Computed values

crystalline NiCl2 in R-3m, etch reaction NiCl2(s) + NH3(g) → NiCl2(NH3)(g) by rev-vdW-DF2//r²SCAN+rVV10 (remark: only r2SCAN+rVV10 has a lab check's verdict) => total reaction energy per atom removed 0.99 eV
crystalline HfF4 in C2/c, etch reaction HfF4(s) + 2 NH3(g) → HfF4(NH3)2(g) by HSE06-D3(BJ)//r²SCAN+rVV10 (remark: only r2SCAN+rVV10 has a lab check's verdict) => total reaction energy per atom removed 0.48 eV
fluorine-passivated β-Ga2O3(010) with 11.6 fluorine atoms per nm², reaction Ga* + 3 F* + 2 SiH4(g) → Ga vacancy + GaH2F(g) + 2 SiH3F(g) at a top Ga atom (originally bonded to 3 F and 2 O), 1.37 nm² cell by HSE06-D3(BJ)//r²SCAN+rVV10 (remark: r2SCAN+rVV10 missed its lab check on which materials etch; the surface is metastable, as it has a lower form) => total reaction energy per atom removed 3.13 eV
chlorinated monoclinic HfO2(-111), with 9.2 Cl per nm², reaction Hf* + 4 Cl* + DME(g) → Hf vacancy + HfCl4(DME)(g) (DME = 1,2-dimethoxyethane) at a top Hf atom (originally bonded to 4 O and 3 Cl), 1.31 nm² cell by r²SCAN+rVV10 (remark: not checked against measurements; includes the strain of a crowded layer; may include a rearrangement of the surface) => total reaction energy per atom removed 0.12 eV
MgCl2 (10-14), reaction Mg* + 2 Cl* + 2 HNMe2(g) → Mg vacancy + Mg(NMe2)2(g) + 2 HCl(g) at a top Mg atom (originally bonded to 5 Cl), 1.56 nm² cell by rev-vdW-DF2//r²SCAN+rVV10 (remark: r2SCAN+rVV10 missed its lab check on which materials etch) => total reaction energy per atom removed 6.15 eV
amorphous AlOF, reaction Al* + 3 F* + 2 PMe3(g) → Al vacancy + AlF3(PMe3)2(g) at a top Al atom (originally bonded to 4 F and 2 O), in a rebuilt form of the surface, 1.39 nm² cell by r²SCAN+rVV10 (remark: not checked against measurements; one site of one small amorphous model) => total reaction energy per atom removed 3.25 eV
LiF (100), reaction Li* + F* + HCl(g) → Li vacancy + LiCl(g) + HF(g) at a top Li atom (originally bonded to 5 F), 1.18 nm² cell by RPBE//r²SCAN+rVV10 (remark: r2SCAN+rVV10 missed its lab check on which materials etch) => total reaction energy per atom removed 2.94 eV
crystalline AlF3 in R-3c, etch reaction AlF3(s) + 3 H2(g) → AlH3(g) + 3 HF(g) by ωB97M-V//r²SCAN+rVV10 (remark: only r2SCAN+rVV10 has a lab check's verdict) => total reaction energy per atom removed 8.31 eV